First-principles data

Compound	Case	Method	Peak magnitude of the restoring force acting on the Cl recoil [eV/Å]	Chlorine height increase Δh at peak force [Å]	Trajectory angle to the surface normal upon detachment of the chlorine [degrees]	in-plane Ek of the Cl recoil as it escapes the surface [eV]	Substrate kinetic energy as the chlorine atom escapes from the surface [eV]	Greatest atomic displacement in the substrate at the instant the recoiling Cl escapes [Å]
α-cristobalite SiO2(101) with 4.9 single silanols per nm², then modified (added HCl: 1.2 per nm²)	recoil ejection of Cl from the surface, kick along the outward normal to the Cl atom, which has no covalent bonds to the surface and is outermost, 1.63 nm² cell at 0 K, one trajectory after a recoil of 6.161 eV	r2SCAN molecular dynamics	1.32	1.00	5	0.02	0.12	0.57